Calculated properties

Q: What does ωB97M-V//ωB97X-D3(BJ) give for the gas-phase dissociative electron attachment e⁻ + SiMeBr → SiBr + CH3⁻ (remark: not checked against measurements)?
A: The thermochemical threshold energy at 0 K is 3.11 eV.